Within HSE06 hybrid DFT, AlWO4 (C2/m) is found to have a theoretical least direct gap of 2.39 eV and a theoretical band gap with spin-orbit coupling of 2.33 eV.
monoclinic CsTi3O6 (#12) was studied in r2SCAN meta-GGA, where its volume equals 14.8 Å³/atom.
tetragonal Li5Bi4S9 (#139) was studied in r²SCAN+rVV10, where its density equals 5.15 g/cm³, its energy above competing phases equals 61 meV/atom, its cohesive energy equals 3.39 eV/atom and its states at Fermi level equals 0.34 per eV per atom.
Within DFT (PBEsol), ilmenite CdTiO3 (R-3) is found to have a density of 5.92 g/cm³ and an energy above competing phases of -22 meV/atom. In experiments on it, the density is 5.8 g/cm³ (ilmenite).
triclinic Ca4Ni11FeO16 (#2) was studied in r²SCAN+U, where its density equals 5.70 g/cm³ and its energy above competing phases equals 50 meV/atom.
Within r2SCAN meta-GGA, hexagonal Ti3Mo2Au3C4 (#194) is found to have a net magnetic moment of 0.00 μB/atom.
tetragonal Ti2CuHg2 (#139) was studied in a learned potential, on slabs that it relaxed and DFT didn't, where its mean surface energy of the equilibrium shape, from slabs that a learned potential relaxed and DFT didn't equals 1.37 J/m², its share of the equilibrium shape on its main form of face, from slabs that a learned potential relaxed and DFT didn't equals 32 %, its flatness of the equilibrium shape, from slabs that a learned potential relaxed and DFT didn't equals 1.45, its elongation of the equilibrium shape, from slabs that a learned potential relaxed and DFT didn't equals 1 and its sphericity of the equilibrium shape, from slabs that a learned potential relaxed and DFT didn't equals 0.93.
orthorhombic Gd3Al4SiO11N (#22) was studied in r2SCAN meta-GGA (remark: the magnetic order is undecided), where its net magnetic moment equals 0.17 μB/atom.
The (010) face of triclinic Ti10O19 (#2) was studied in r2SCAN meta-GGA, where its work function equals 4.01 eV.
CdB2O4 (I-4) (ion: Cu, by: interstitial, directions: 1) was studied in HSE06 (on a learned potential's structures, which DFT didn't relax again where its forces were small, with any size correction from that potential's own relaxations, and in HSE06's lattice), where its migration barrier for interstitial Cu along the easiest path, by HSE06 equals 1.59 eV.
Within r2SCAN meta-GGA, SrLaAlTiO6 (I-4) is found to have a density of 5.80 g/cm³ and a cohesive energy of 6.63 eV/atom.
The (210) face of orthorhombic As4S3 (#62) was studied in r²SCAN+rVV10, where its surface energy equals 0.17 J/m2.
monoclinic Ba3WO6 (#14) was studied in r2SCAN meta-GGA, where its bulk modulus equals 104 GPa.
monoclinic SrLaZnTaO6 (#4) was studied in r²SCAN+U, scaled to measurement, where its energy of Mn²⁺'s emission from r2SCAN+U equals 1.64 eV.
Within r2SCAN meta-GGA, the (11-1) face of monoclinic Li3Ga5N6 (#8) (remark: may be polar) is found to have a surface energy of 1.63 J/m2.
Sr5Co16Si8 (Cmmm) was studied in r2SCAN meta-GGA, where its shear modulus equals 21 GPa and its Young's modulus equals 53 GPa.